Crystal  Symmetry  Functional  Lowest zone-centre optic mode frequency (negative when imaginary) [1/cm]
Rb4TeSeS4  Cm  hybrid DFT (HSE06)  41.82